compound	symmetry	functional	ΔH_f [eV/atom]
NaClF5	Cmcm	r2SCAN meta-GGA	-1.24
C2H12CuN8O8	C2/c	r2SCAN+rVV10	-0.33
Ca2LaSiN	P4/mmm	r2SCAN meta-GGA	-0.97
Mn2F7	C2/c	r2SCAN+U+rVV10	-2.51